Simulation summary

NiAs-type iron monoantimonide(11-22) (space group P6<sub>3</sub>/mmc) / r2SCAN / surface energy: 0.65 J/m2
Zn8In8Al7BO32 (space group Fmm2), (110) surface / r2SCAN / surface energy: 1.22 J/m2
VSnO<sub>4</sub>(100) (space group I4<sub>1</sub>md) / r2SCAN / surface energy: 0.66 J/m2
SnNbTi(010) (space group Cmcm) / r2SCAN / surface energy: 1.03 J/m2
HgCu<sub>2</sub>SiTe<sub>2</sub>Se<sub>2</sub>(010) (space group P1) / r2SCAN / surface energy: 0.29 J/m2
YRu2CP (space group Cmcm), (112) surface / r2SCAN+rVV10 / surface energy: 1.86 J/m2
ZrGe2 (space group Cmcm), (131) surface / r2SCAN / surface energy: 1.28 J/m2
Hf2Ti3Si4 (space group P21/c), (102) surface / r2SCAN / surface energy: 2.20 J/m2